Calculated properties

Q: What does PBE0-D3(BJ)//ωB97X-D3(BJ) give for the Co(CO)(NO)⁺ + PH3 + 2e⁻ channel in electron ionization of gas-phase Co(CO)(NO)(PH3) (remark: not checked against measurements)?
A: The minimum energy thermochemically required for the reaction at 0 K is 8.63 eV.

Task: estimate the PBE0-D3(BJ)//ωB97X-D3(BJ) result for the gas-phase dissociative ionization e⁻ + Ru(allyl)I → Ru(allyl)⁺ + I + 2 e⁻ (remark: not checked against measurements).
Answer: minimum energy thermochemically required for the reaction at 0 K 9.60 eV

Q: What does B2GP-PLYP-D3(BJ)//ωB97X-D3(BJ) give for the gas-phase dissociative electron attachment e⁻ + TaCl3(NEtMe) → TaCl3 + NEtMe⁻ (remark: not checked against measurements; a ground state's spin is unsure)?
A: The minimum energy thermochemically required for the reaction at 0 K is 3.42 eV.

Q: What does r2SCAN-D4//ωB97X-D3(BJ) give for electron-attachment-induced O2CH loss from gas-phase Sr(O2CH)2 giving Sr(O2CH)⁻ (remark: not checked against measurements)?
A: The minimum energy thermochemically required for the reaction at 0 K is 4.64 eV.

Task: estimate the PBE0-D3(BJ)//ωB97X-D3(BJ) result for dissociative electron attachment to gas-phase FeH(CO) yielding Fe(CO)⁻ + H (remark: not checked against measurements).
Answer: minimum energy thermochemically required for the reaction at 0 K 2.21 eV

Q: What does r2SCAN-D4//ωB97X-D3(BJ) give for the gas-phase dissociative ionization e⁻ + MoCp2(NH2) → MoCp2 + NH2⁺ + 2 e⁻ (remark: not checked against measurements)?
A: The minimum energy thermochemically required for the reaction at 0 K is 13.38 eV.

Q: What does B2GP-PLYP-D3(BJ)//ωB97X-D3(BJ) give for the gas-phase dissociative electron attachment e⁻ + Ti(OMe)3(SMe) → Ti(OMe)2(SMe) + OCH3⁻ (remark: not checked against measurements)?
A: The minimum energy thermochemically required for the reaction at 0 K is 2.77 eV.

Q: What does B2GP-PLYP-D3(BJ)//ωB97X-D3(BJ) give for the gas-phase ion-pair formation e⁻ + SnH(NMe2) → SnH⁺ + NMe2⁻ + e⁻ (remark: not checked against measurements)?
A: The minimum energy thermochemically required for the reaction at 0 K is 9.59 eV.

Q: What does ωB97M-V//ωB97X-D3(BJ) give for the gas-phase ion-pair formation e⁻ + EtCHO → CH2CH2CHO⁺ (much stretched) + H⁻ + e⁻ (parent molecule: propanal) (remark: not checked against measurements; DFT may falsely share the charge between the ion's pieces)?
A: The minimum energy thermochemically required for the reaction at 0 K is 11.63 eV.

Q: What does r2SCAN-D4//ωB97X-D3(BJ) give for the gas-phase dissociative electron attachment e⁻ + WO2Br2 → WOBr2⁻ + O (remark: not checked against measurements)?
A: The minimum energy thermochemically required for the reaction at 0 K is 5.45 eV.

Q: What does B2GP-PLYP-D3(BJ)//ωB97X-D3(BJ) give for the gas-phase dissociative electron attachment e⁻ + GaCl2(NHtBu) → GaCl(NHtBu)⁻ + Cl (remark: not checked against measurements)?
A: The minimum energy thermochemically required for the reaction at 0 K is 2.05 eV.

Q: What does B2GP-PLYP-D3(BJ)//ωB97X-D3(BJ) give for the loss of H⁻ from YH2 on gas-phase electron attachment to leave neutral YH (remark: not checked against measurements)?
A: The minimum energy thermochemically required for the reaction at 0 K is 2.01 eV.